Compound  Symmetry  Case  Method  Remark  Result
CdTe  F-43m  perfect 60° dislocation, Burgers vector 1/2⟨110⟩, line along ⟨110⟩, glide plane (111), core structure: glide set, with a 5/7 ring and a single period, dipole array with cores 22 Å apart  r2SCAN  this method missed its lab check; depends a little on where the elastic correction puts the line; the structures' cores lie at unlike spacings  relative core energy ΔE_core (vs the r2SCAN ground-state core, mean of Cd and Te cores) 0.038 eV/Å
AlSb  F-43m  perfect 0° (screw) dislocation, Burgers vector 1/2⟨110⟩, line along ⟨110⟩, core structure: glide set, reconstructed with a double period, dipole array with cores 21 Å apart  dielectric-dependent r2SCAN hybrid on r2SCAN geometries  the same calculation in r2SCAN missed its lab check; the lowest core is split in two, so its energy depends on the cell  E_core − E_core(lowest structure in r2SCAN) 0.042 eV/Å
BAs  F-43m  interstitial Frank partial, Burgers vector 1/3⟨111⟩, line along ⟨110⟩, fault plane (111), core structure: 5/7 ring, with every atom fourfold, dipole array with cores 17 Å apart  HSE06 on r2SCAN geometries  the same calculation in r2SCAN missed its lab check; the cell has little or no gap, so it may not be converged; an electronic state is unsure  relative core energy ΔE_core (vs the r2SCAN ground-state core, mean of As and B cores) 0.046 eV/Å
InAs  F-43m  perfect screw dislocation, Burgers vector 1/2⟨110⟩, line along ⟨110⟩, core structure: shuffle set, in the middle of a six-membered ring, dipole array with cores 21 Å apart  HSE06 on r2SCAN geometries  the same calculation in r2SCAN missed its lab check; the cell has little or no gap, so it may not be converged; the lowest core is split in two, so its energy depends on the cell  E_core − E_core(lowest structure in r2SCAN) 0.027 eV/Å